Q: What does DFT (PBEsol) give for InCuMgTe$_2$S (Cm, #8)?
A: The bulk modulus is 51 GPa.

Q: What does DFT (PBEsol) give for Au$_2$Ag$_2$CsRbP$_2$ (C2, #5)?
A: The bulk modulus is 34 GPa.

Task: estimate the PET-MAD-S 1.6 (machine-learned potential) result for HgCd$_5$S$_5$Se (P3m1, #156).
Answer: bulk modulus 58 GPa

Q: What does r2SCAN meta-GGA give for RbBrCl2 (R-3m)?
A: The bulk modulus is 14 GPa.